First-principles data

compound; space group; case; functional; volume [Å³/atom]
NbW3S8; Pmm2; +3.6% biaxial strain in the (010) plane; GFN1-xTB (tight binding); 17.9